First-principles data

formula & symmetry & case & method & remark & distance from the Ar atom to its nearest neighbour, Ti (charge +2) [Å] \\
\hline
anatase TiO2 & I41/amd & interstitial Ar & r²SCAN & the guest may have taken a host atom's site & 2.40 \\